First-principles data

rev-vdW-DF2 run on atomic oxygen overlayer on the Mo/Si-terminated tetragonal MoSi2(110) surface, 1.25 nm² of surface per periodic cell finished: work function (0.8 per nm²) = 4.52 eV, mean Bader charge per adsorbate (0.8 per nm²) = -1.51 e, work function (2.4 per nm²) = 4.68 eV, mean Bader charge per adsorbate (2.4 per nm²) = -1.51 e, work function (5.6 per nm²) = 5.02 eV, mean Bader charge per adsorbate (5.6 per nm²) = -1.54 e
ωB97M-V//r2SCAN+rVV10 with a CCSD(T) cluster correction run on (0001) surface of β-Si3N4 covered by 6.0 NH2 and 6.0 NH per nm², reaction N-H* + N-SiH2(NHtBu)* → (N)2SiH2* + tBuNH2 (later ligand exchange; following N-H* + SiH2(NHtBu)2 → N-SiH2(NHtBu)* + tBuNH2; the grafted Si is bonded to one NH of the surface), cell cross-section 1.50 nm² parallel to the surface (remark: not checked against measurements) finished: reaction energy (to the separated products) = 0.61 eV, reaction energy (to the adsorbed products, before desorption) = 0.30 eV, desorption energy of the gaseous product = 0.31 eV
HSE06 hybrid DFT run on 2H-MoS2 (P6_3/mmc), aluminum-for-molybdenum substitution (Al_Mo) (remark: not checked against measurements) finished: zero phonon line (electron capture at charge 0) = 1.11 eV, relaxation energy (electron capture at charge 0) = 0.02 eV, emission peak if radiative (electron capture at charge 0) = 1.09 eV, emission width at 300 K (electron capture at charge 0) = 0.08 eV
r2SCAN+rVV10//rev-vdW-DF2 run on adsorbed MoO2Br2 on Si-terminated Mo3Si(110) (remark: the same calculation in rev-vdW-DF2 missed its lab check) finished: adsorption energy (negative if bound) = -3.62 eV, formation energy (against Mo(s), HBr(g), H2O(g) and H2(g)) = -4.08 eV
r2SCAN+rVV10 run on otherwise Cl-passivated Si(001)-2×1 surface, reaction Si2H6(g) → SiH3* + SiH3* (dissociative adsorption) at the two atoms of one dimer (bare Si and bare Si), cell cross-section 2.36 nm² parallel to the surface (remark: not checked against measurements) finished: adsorption energy before reaction (negative if bound) = -0.66 eV, reaction energy (from the separated reactants to the product) = -2.68 eV
LAK on r2SCAN geometries run on a-InGaZnO4 (cooling rate 3 K/ps), O atom (neighbours In at 2.08 Å (which has 5 O), In at 2.12 Å (5 O), In at 2.17 Å (6 O); 2.54 Å from the defect) at an O vacancy holding two H (charge 0; as two H on metals; the missing O was bonded to 1 In, 1 Ga and 2 Zn; nearest metals Ga at 1.9 Å, Zn at 2.2 Å, In at 2.4 Å, Zn at 2.5 Å and Ga at 3.5 Å) (remark: such values missed their lab check; a learned potential made the glass) finished: quadrupole coupling C_Q of ¹⁷O = 5.20 MHz, field-gradient asymmetry η = 0.17
HSE06 on r2SCAN geometries run on amorphous In-Zn-O with In:Zn = 1:1, Zn atom (bonded to 5 O at 2.06 to 2.22 Å), quenched structure 2, no defects (remark: such values missed their lab check; a learned potential made the glass) finished: quadrupole coupling C_Q of ⁶⁷Zn = 23.9 MHz
ωB97M-V//ωB97X-D3(BJ) run on gaseous NbMe3, name: trimethylniobium (remark: not checked against measurements) finished: vertical ionization energy = 6.95 eV, adiabatic ionization energy = 6.40 eV, vertical electron affinity = 0.37 eV, adiabatic electron affinity = 0.71 eV, anion vertical detachment energy = 0.90 eV
ωB97X-D3(BJ) run on gaseous YCl2(SH), name: dichloro(sulfanyl)yttrium finished: zero-point energy = 0.292 eV, lowest harmonic wavenumber = 45 cm-1, highest harmonic wavenumber = 2719 cm-1
r2SCAN+rVV10//rev-vdW-DF2 run on atomic H adsorbed on Al/Ni-terminated NiAl(110) precovered with 2.4 (Cp) per nm², 1.64 nm² of surface per periodic cell (remark: the same calculation in rev-vdW-DF2 missed its lab check on clean surfaces; the search may have missed a lower arrangement of the layer; the clean surface's cell may differ in width) finished: change in adsorption energy from the clean surface (positive if weaker) = 0.02 eV
CCSD(T)//ωB97X-D3(BJ) run on the gas-phase dissociative electron attachment e⁻ + SnI2 → SnI⁻ + I (remark: not checked against measurements) finished: thermochemical threshold energy at 0 K = 1.03 eV
ωB97M-V//ωB97X-D3(BJ) run on gas-phase electron-impact dissociative ionization Mo(OH)3 + e⁻ → OH⁺ + Mo(OH)2 + 2e⁻ (remark: not checked against measurements) finished: thermochemical threshold energy at 0 K = 17.42 eV
r2SCAN with semicore states run on amorphous In-Ga oxide (In:Ga = 1:1), O atom (bonded to 3 In and 1 Ga at 1.93 to 2.55 Å), defect-free, quenched sample 1 (remark: such values missed their lab check; a learned potential made the glass) finished: quadrupole coupling C_Q of ¹⁷O = 2.65 MHz
ωB97X-D3(BJ) run on gaseous GeMe2(iPr)⁻, singlet, anion of: isopropyldimethylgermanium finished: zero-point energy = 4.463 eV
r2SCAN-D4//ωB97X-D3(BJ) run on initial complex of MoO2Cl2 with Al(C2H5)3 on the gas-phase ligand-exchange pathway to MoO2(C2H5)Cl + Al(C2H5)2Cl, spin multiplicity 1 (remark: not checked against measurements) finished: enthalpy at 298 K relative to the separated reactants = -61.3 kJ/mol
one-shot HSE06 on r2SCAN+rVV10 orbitals and geometries run on a free-standing (001) film of 6 cation layers cut from β (C2/m) Ga2O3, indexed on a 12.2 × 3.0 × 5.8 Å cell, 2×1 cell, with 2 H2O taken up on each face per 37 Å² cell (remark: not checked against measurements; sensitive to the arrangement of H; the k-mesh can miss a band edge) finished: electron affinity (from the bulk band edge, mean of both faces) = 3.75 eV
r2SCAN meta-GGA run on GaP, silicon-for-gallium substitution (Si_Ga), net charge +1 e finished: on-site force constant of Si (in any direction) = 14.1 eV/Å²
DFT (PBEsol) run on TiN (Fm-3m), B step (close-packed, with a triangular microfacet) on the N-ended (111) surface, unreconstructed, one layer high, from the vicinal (332) surface with terraces 13.8 Å wide, lowest-energy edge termination in PBEsol at midway chemical potentials, whose least coordinated atom is N with 3 neighbours, with 0.67 fewer N atoms per period than the crystal and its terraces would have finished: lowering of the step energy by relaxation (per period) = -1520 meV, number of missing neighbours per period (within 2.53 Å, beyond the terraces') = 0.0, step period = 2.98 Å, step height = 2.43 Å
LC-ωPBE-D3(BJ)/SMD//B3LYP-D4 run on aqueous cleavage of the As-O bond of As(OH)2-OAs(OH)2 (a cluster model of the native oxide of a III-V compound of As) by H3PO4, 3 additional explicit water molecules, 1 M etchant, direct pathway without adduct formation (remark: this method missed its lab check) finished: Gibbs energy barrier at 25 °C (largest rise from the reactants or any minimum reached first) = 65.3 kJ/mol, log10 of the Eyring rate per bond in s⁻¹ (25 °C, 1 mol/L of etchant) = 1.3
B3LYP-D4/C-PCM run on oxidation by aqueous peracetic acid (PAA) of the Ge–Ge bond in germanium modeled as a Ge(GeH3)2(OH)–GeH3 cluster, microsolvated by 3 additional waters, 1 mol/L etchant, concerted oxidation (remark: this method missed its lab check; B3LYP-D4 and ωB97M-V disagree, so the saddle may be misplaced; ωB97M-V's barriers for Ge and SiGe are far above those from measured etch rates) finished: Gibbs energy rise at 25 °C (between the two points that set ωB97M-V's barrier) = 98.3 kJ/mol
RPBE run on Si2H6 adsorbed on a bare NiSi(010) slab, Pnma convention with the shortest lattice constant along b, coverage 0.89 per nm², reacted: split into Si2H4 (on Ni) and 2 × H (on Si), 2 Si-H bonds opened (remark: not checked against measurements; the thin slab distorts; the surface is metastable, as it has a lower form; other products may be lower) finished: reactive adsorption energy from the gas (negative if exothermic) = -1.40 eV
CCSD(T)//ωB97X-D3(BJ) run on gas-phase ion-pair formation e⁻ + SiCl3(NMe2) → SiCl3⁻ + NMe2⁺ + e⁻ (remark: not checked against measurements; a ground state's spin is unsure; the ion is taken intact, though it has a lower isomer) finished: thermochemical threshold energy at 0 K = 10.28 eV
ωB97M-V/C-PCM//B3LYP-D4 run on aqueous cleavage of the P-O bond of PO(OH)2-OPO(OH)2 (a cluster model of phosphosilicate glass) by F⁻, with 3 extra explicit water molecules and 1 M etchant, via an associative route (remark: this method missed its lab check) finished: Gibbs energy of the reactant complex relative to the separated reactants (25 °C) = -46.6 kJ/mol, Gibbs energy of the first transition state relative to the separated reactants (P-F forms and H transfer, 25 °C) = 28.6 kJ/mol, Gibbs energy of the intermediate relative to the separated reactants (adduct, 25 °C) = -4.2 kJ/mol, Gibbs energy of the second transition state relative to the separated reactants (P-O breaks and 2 H transfers, 25 °C) = 1.9 kJ/mol, Gibbs energy of the product complex relative to the separated reactants (25 °C) = -84.9 kJ/mol
rev-vdW-DF2 run on SiCl2I2 adsorbed on the Co/Si termination of CoSi(100) (remark: this method missed its lab check; an adsorbed state has a lower form, perhaps behind a barrier) finished: adsorption energy (negative if bound) = -1.45 eV, formation energy (against HCl(g), SiH4(g), HI(g) and H2(g)) = -4.32 eV
HSE06 (relaxed in HSE06) run on substitutional fluorine impurity (F_O) in amorphous In-Ga-Zn-O of composition In:Ga:Zn = 1:3:2, site-averaged value (remark: a learned potential made the glass; not checked against measurements) finished: reaction energy of filling the O vacancy (negative if favourable) (from ½F2, charge 0 when empty and +1 when filled, Fermi level at the conduction band minimum) = -3.83 eV, reaction energy of filling the O vacancy (negative if favourable) (from ½F2, charge +2 when empty and +1 when filled, Fermi level at the conduction band minimum) = -4.62 eV
detailed balance with unit sticking on r2SCAN+rVV10//rev-vdW-DF2 run on CH3NCH2 on the silicon-terminated IrSi(011) surface, Miller index referred to axes b < a < c (remark: the same calculation in rev-vdW-DF2 missed its lab check on binding energies) finished: log10 of the desorption rate constant in s⁻¹ (200 °C) = -3.1, log10 of the desorption rate constant in s⁻¹ (300 °C) = 0.5, log10 of the desorption rate constant in s⁻¹ (400 °C) = 2.9
LAK + Boltzmann transport with a constant mean free path run on HfRh (Pm-3m), r2SCAN structure (remark: the same calculation in r2SCAN missed its lab check; the lattice has imaginary phonons at 295 K in one or more functionals) finished: apparent carrier density from the size of the mean Hall coefficient at 295 K = 8.61 ×10²² cm⁻³, Hall mobility at 295 K per nm of mean free path = 1.16 cm²/(V s)
r2SCAN meta-GGA run on GaAs, silicon–hydrogen defect pair (Si_As–H_i), charge 0, nearly C3v symmetry, local vibrational mode: the 5th highest of 6, a bend or wag of H across its bonds to Si and Ga finished: angle of the motion from a ⟨110⟩ direction (for the defect's H) = 2 degrees
B2GP-PLYP-D3(BJ)//ωB97X-D3(BJ) run on gas-phase dissociative electron attachment e⁻ + GeMe(OMe)2 → GeMe(OMe)⁻ + OCH3 (remark: not checked against measurements) finished: thermochemical threshold energy at 0 K = 1.85 eV
CCSD(T)//ωB97X-D3(BJ) run on the gas-phase ligand exchange Rh(CH2CHCH2)(CO)2 + AlH3 → RhH(CO)2 + AlH2(CH2CHCH2) (remark: not checked against measurements) finished: reaction enthalpy at 298 K = 106.0 kJ/mol
ωB97M-V//PBE0-D3(BJ) run on the gas-phase reaction SiMe3(StBu) → SiMe3(SH) + Me2C=CH2 (remark: not checked against measurements) finished: activation enthalpy at 298 K (one step) = 233.7 kJ/mol, Gibbs energy of activation at 298 K and 1 bar (one step) = 227 kJ/mol, Gibbs energy of activation at 500 K and 1 bar (one step) = 224 kJ/mol, Gibbs energy of activation at 700 K and 1 bar (one step) = 222 kJ/mol
transition-state theory on r2SCAN+rVV10 run on clean molybdenum (110) surface, reaction [C6H17N2Si]* + Mo(MeCp)(CO)2(NO) → [C6H17N2Si]Mo(MeCp)(CO)(NO)* + CO (Mo(MeCp)(CO)2(NO) = dicarbonyl(methylcyclopentadienyl)(nitrosyl)molybdenum) at a full inhibitor layer of bis(dimethylamino)dimethylsilane (bound by SiMe2(NMe2)2 → SiC6H17N2* + ½ H2; 2.0 per nm²), 10 Pa gas pressure, 1.54 nm² cell (remark: not checked against measurements; an unconfirmed saddle; the separated products may be too high; with estimated vibrations) finished: log10 of the net rate per site in s⁻¹, ignoring competing reactions (150 °C) = -24.2, log10 of the net rate per site in s⁻¹, ignoring competing reactions (250 °C) = -20.5, log10 of the net rate per site in s⁻¹, ignoring competing reactions (350 °C) = -17.9